DFT results

TASK gives a regular Si-Si bond with added H and NH2 near the interface of nitrided SiO2 on Si(001) (1.2 Å on the silicon side of interface no. 1) (remark: one site in one model; shallow levels aren't counted; a lower structure may be missing) an equilibrium charge state for any Fermi level position in the Si gap of 0.00 e.